With PBEsol+DMFT, we obtain for TaCo2In (space group Fm-3m) a max. long-lived d moment (PM state) of 0.565 μB, a largest instantaneous d-shell moment m_inst of 1.483 μB and a mass enhancement factor of 2.030.